Computed values

Task: estimate the PBEsol on r2SCAN geometries result for Sn substituting for Si at the (111) coherent twin boundary in CSi (No. 216) (rotational twin, charge state 0) (remark: not checked against measurements).
Answer: segregation energy at the site closest to the fault plane (negative = bound) -0.040 eV

Q: What does RPBE on r2SCAN geometries give for Si substituting for Ru at the (10-11) coherent twin boundary in Ru (No. 194) (remark: not checked against measurements)?
A: The segregation energy at the smaller site in the fault plane (negative = bound) is -0.742 eV.

Q: What does r²SCAN give for Sb substituting for Cu at the (111) coherent twin boundary in Cu (No. 225) (remark: not checked against measurements)?
A: The segregation energy at the site closest to the fault plane (negative = bound) is -0.078 eV.

Q: What does RPBE on rescaled rev-vdW-DF2 geometries give for Co/Si-terminated CoSi(100) with one Si atom in the outermost plane replaced by Ge (remark: the same calculation in rev-vdW-DF2 missed its lab check on pure metals)?
A: The energy of segregation from the corresponding site 4.4 Å deep to this site (negative if favorable) is -0.79 eV.